[BEEF-vdW] SrRuTeO6 in P312: bulk modulus B = 91 GPa
[rVV10] PdGeS4 in P2/m, at 2 GPa: minimum optical phonon frequency ω_min at the Γ point (imaginary modes negative) = 118.0 cm⁻¹
[LDA] CoAl4 in I4/mmm, +3.38% shear strain between [110] and [001]: density of electronic states g(E) within roughly 0.2 eV on either side of the Fermi level = 0.428 states/eV per atom
[HSE06] CdRhNiIn in F-43m: minimum optical phonon frequency ω_min at the Γ point (imaginary modes negative) = 130.8 cm⁻¹